DFT results

Compound & Space group & Theory & Hole effective mass (harmonic mean over directions) [m0] \\
\hline
BaCaCdAs$_2$ & Cmc2$_1$ & BLYP & 0.235 \\